Simulation summary

Crystal; Space group; Case; Theory; Remark; Result
NbRu5Al4; P4/mmm; (110) surface, 4.3 Å film; PBEsol; -; specific surface energy 2.6 J/m^2
UFe8Al4; C2/m; neutral Al-on-Fe antisite (site 1 of 2), 26-atom cell; LDA; doubtful; "electronic DOS in a window of about ±0.4 eV centered on the Fermi energy 1.209 states/eV per atom; spin polarisation near the Fermi level -16.03 %; net spin magnetic moment per cell 16.66 μB; maximum local spin moment 1.657 μB"
HfTi2N3; P4/nmm; neutral Vac(Hf), 48-atom cell, from the pure elements; HSE06; doubtful: it includes the strain energy of another functional's geometry; E_f 2.3 eV
TiV2Mo; F-43m; (110) surface, 4.3 Å film; r2SCAN; -; calculated bandgap 0.0 eV
LaY5Al4; P4/mmm; (110) surface, 5.0 Å film; HSE06; -; calculated bandgap 0.0 eV
Zr3TiAs4; P3m1; (11-20) surface, 7.5 Å film; r²SCAN+SOC; doubtful: it includes the strain energy of another functional's geometry; specific surface energy 1.5 J/m^2
HfSeTe; C2/m; neutral Hf(i), 36-atom cell; r²SCAN+D3(BJ); -; electronic DOS in a window of about ±0.4 eV centered on the Fermi energy 0.313 states/eV per atom
NaYCoWO6; P21; neutral Y(Na), 40-atom cell, from the pure elements; LDA; doubtful: it includes the strain energy of another functional's geometry; E_f -3.8 eV
CaMn2As2; P-3m1; Se(As), 1 in 12; r2SCAN; -; "length of lattice vector a 4.222 Å; cell length c 6.959 Å; mean distance between the dopant and its 4 nearest neighbours 2.629 Å; per-atom volume change ΔV/V0 -0.238 %"
ScPt2Si2; P4/nmm; -; r2SCAN; -; E_form -1.0 eV per atom
AgAl7; Fm-3m; Sn(Al) (next to 2 Ag and 10 Al), 1 in 28; r2SCAN; -; electronic DOS in a window of about ±0.4 eV centered on the Fermi energy 0.321 states/eV per atom
ordered NaBr0.2I0.8; I4/mmm; -; PET-MAD-S 1.6 (machine-learned potential); -; "C44 10.14 GPa; Hill-averaged Poisson ratio 0.234; polycrystalline P-wave velocity 3.076 km s⁻¹; transverse acoustic velocity vT in polycrystalline form 1.812 km s⁻¹; Debye temperature ΘD from the average sound velocity 188.5 K"